{"compound": "Ni6AuHg", "space_group": "P-6m2, hexagonal", "system": "(11-20) plane strained biaxially by +0.75%", "method": "DFT (PBEsol)", "density of states within about 0.2 eV of the Fermi energy [states/eV per atom]": 1.418, "spin polarization near EF [%]": -65.76, "maximum spin magnetic moment on a single atom [Bohr magnetons]": 0.416, "total energy per atom referenced to zero strain [meV per atom]": 1.062, "average in-plane stress (tensile positive) [GPa]": 1.995}
{"compound": "Li2Mg2NP", "space_group": "R3m, rhombohedral", "method": "PBE+D3(BJ)", "computed band-gap energy [eV]": 0.5}
{"compound": "Sr3HfZr2O9", "space_group": "P4/mmm, tetragonal", "method": "mBJ", "average electron effective mass [m_e]": 0.64}
{"compound": "SiO2", "space_group": "P6222", "system": "+2% biaxial strain in the (10-10) plane, other dimensions held", "method": "r2SCAN meta-GGA", "remark": "doubtful", "total energy per atom referenced to zero strain [meV per atom]": 10.46}
{"compound": "Si3CGe2", "space_group": "P3m1", "system": "+2.25% biaxial strain in the (0001) plane", "method": "DFT (PBEsol)", "unit-cell parameter a [Å]": 3.724, "c-axis length [Å]": 9.034, "D_calc [g/cm³]": 3.696, "mean nearest-neighbour (NN) spacing [Å]": 2.171, "shortest center-to-vertex distance in the C coordination polyhedron [Å]": 1.902, "maximum first-shell C–neighbour separation r_max [Å]": 1.902}
{"compound": "SrPbSbI", "space_group": "R3m, rhombohedral", "method": "rev-vdW-DF2", "D_calc [g/cm³]": 5.908, "mean nearest-neighbour (NN) spacing [Å]": 3.197, "unit-cell parameter a [Å]": 4.628, "c-axis length [Å]": 24.71, "⟨d⟩ from the Sb site to its 6 NNs [Å]": 3.185}
{"compound": "SnSi5C4Ge2", "space_group": "P3m1, trigonal", "system": "uniaxial strain ∥ [1-100]: +1.2%", "method": "DFT (PBE)", "average Poisson strain [%]": -0.256}
{"compound": "MnTiO2Br2", "space_group": "Pmm2", "method": "rev-vdW-DF2", "maximum spin magnetic moment on a single atom [Bohr magnetons]": 4.234}
{"compound": "Na3VO4", "space_group": "I-42m", "system": "+2.4% biaxial strain in the (001) plane, other dimensions held", "method": "r²SCAN0", "computed band-gap energy [eV]": 6.5}
{"compound": "WGe2", "space_group": "I4/mmm, tetragonal", "system": "under 3 GPa pressure", "method": "DFT (PBEsol)", "lowest ω_opt(Γ) (< 0 if imaginary) [cm-1]": 177.7}
{"compound": "TlScZr2O6", "space_group": "Amm2", "method": "MACE-MPA-0 (machine-learned potential)", "enthalpy of formation [eV atom⁻¹]": -2.9}
{"compound": "ordered Cd0.5Hg0.5Se", "space_group": "R3m, rhombohedral", "method": "r2SCAN meta-GGA", "remark": "without LO-TO splitting", "highest-frequency Γ mode without LO–TO splitting [cm-1]": 180}